crystal, case, method, remark, forward barrier from the adsorbed state [eV], energy of the activated complex with the isolated reactants taken as zero [eV], E(TS) − E(adsorbed products) [eV], overall ΔE‡ including the desorption step (greatest rise from any state to any that follows it) [eV]
α-cristobalite SiO2(101) with 4.9 single silanols per nm², "reaction Zr-O-H* + SiMe3(NMe2) → Zr-O-SiMe3* + HNMe2 (next cycle's ligand exchange; following O-H* + ZrCl4 → O-ZrCl3* + HCl and then O-ZrCl3* + H2O → O-ZrCl2(OH)* + HCl and then O-ZrCl2(OH)* + H2O → O-ZrCl(OH)2* + HCl and then O-ZrCl(OH)2* + H2O → O-Zr(OH)3* + HCl; the grafted Zr is bonded to one O and one OH of the surface), 1.63 nm² cell", RPBE//r²SCAN+rVV10, r2SCAN+rVV10 missed its lab check on barriers; the barrier may be largely the molecule's release from another site, 0.37, 0.64, 1.11, 0.64